First-principles data

A surface Zn atom (bonded to 2 F and 2 O, and to O of the adsorbate; 1.0 Å below the adsorbate-free surface's top heavy atom) beside reacted hexafluoroacetylacetone (enol) (split into C5HF6O2 (on Zn) and H (on O)) on fluorinated hexagonal (wurtzite) ZnO(10-10) with a surface F density of 11.9 nm⁻² (coverage 0.75 per nm²) was studied in r2SCAN+rVV10 (remark: the surface is metastable, as it has a lower form; other products may be lower), where its length of the Zn–F bond equals 1.94 angstrom, its shortest Zn-O bond distance equals 2.07 angstrom, its largest bond length d(Zn–O) equals 2.15 angstrom and its distance from surface Zn to the bonded O atom of the adsorbate equals 2.13 angstrom.